r2SCAN run on O dangling bond (backed by one Si) with added F near the interface of SiO2 on the polar faces of 4H-SiC, 3.3 Å into a-SiO₂ from interface 1, SiO₂/4H-SiC(0001) (Si face) (remark: one site in one model; the site was built around H, so may be tight; a lower structure may be missing; the passivant doesn't stay bonded at the defect; the defect moves or rebonds away from this site; its depth differs with its charge; not checked against measurements) finished: ΔE_pass (molecular F₂ reference, E_F at 4H-SiC midgap, negative if exothermic) = -3.95 eV, energy of passivation by HF with release of 1/2 H₂ (exothermic if negative), Fermi level at mid-gap of 4H-SiC = -1.13 eV
r2SCAN run on O vacancy decorated with 2 F atoms near the amorphous SiO₂/amorphous InGaZnO₄ interface, in the amorphous InGaZnO₄, 6.3 Å away from interface 2 (remark: one site in one model; an unsure charge correction; a lower structure may be missing; its depth differs with its charge; not checked against measurements) finished: reaction energy of passivation with F₂ as the atomic reservoir, E_F at midgap of amorphous InGaZnO₄ (negative if exothermic) = -5.61 eV, reaction energy of defect + 2 HF → passivated defect + H₂ (negative if exothermic), Fermi level at mid-gap of amorphous InGaZnO₄ = 0.03 eV